First-principles data

Within LAK with a full core hole on r²SCAN geometries, an O atom (neighbours Ga at 1.85 Å (which has 4 O), Ga at 1.91 Å (3 O), Zn at 1.94 Å (4 O); 3.21 Å from the defect) at an O vacancy (charge 0; the missing O was bonded to 3 Ga; nearest metals Ga at 1.4 Å, Ga at 1.7 Å, Ga at 2.4 Å, Zn at 3.4 Å and Zn at 3.7 Å) in amorphous ternary oxide containing gallium and zinc in a mole ratio of 1 to 2 (broadened by 1 eV, energy scale aligned to the experimental peak of ZnO) (remark: not checked against measurements; a learned potential made the glass; includes a lasting rearrangement of the glass) is found to have an O K-edge absorption intensity at the top of peak 1 of 2 (as a cross section) of 1.03 Mb and an oxygen K-edge photoabsorption cross section at peak 2 of 2 of 0.99 Mb.

Within r²SCAN with half a core hole, an O atom (neighbours Ga at 1.82 Å (which has 4 O), Zn at 2.00 Å (4 O), In at 2.18 Å (6 O)) in a-InGaZnO (In:Ga:Zn = 1:4:1) (quenched sample no. 5, free of defects, convolved with a 1 eV broadening function, energies calibrated on the observed peak of ZnO) (remark: not checked against measurements; a learned potential made the glass) is found to have an O K-edge absorption intensity at the top of peak 1 of 3 (as a cross section) of 1.00 Mb, an oxygen K-edge photoabsorption cross section at peak 2 of 3 of 1.24 Mb and a maximum cross-section of the 3rd of 3 peaks in the O K-edge absorption spectrum of 0.55 Mb.